Computed values

r²SCAN+rVV10 predicts that the reaction O-H* + Hf(NMe2)4 → O-Hf(NMe2)3* + HNMe2 (Hf(NMe2)4 = tetrakis(dimethylamido)hafnium) at a full inhibitor layer of FC6H4NH2 (bound by FC6H4NH2 + OH* → C6H5NF* + H2O; 3.3 per nm²), less one molecule per cell, on amorphous HfO2 with 6.7 OH per 100 Å² of surface (1.19 nm² of surface per supercell) (remark: one patch of a glass that a learned potential made) has a H–N distance between the reacting atoms in the transition state of 1.40 Å, a Hf–O distance between the reacting atoms in the transition state of 2.69 Å, an O–H distance between the reacting atoms in the transition state of 1.14 Å and a Hf–N distance between the reacting atoms in the transition state of 2.18 Å.